Computed values

compound & space group & functional & ΔHf [eV/atom] \\
\hline
W3Te2Se4 & C2/c & r²SCAN+rVV10 & -0.42 \\
Mg16Pt9 & F-43m & DFT (r2SCAN) & -0.72 \\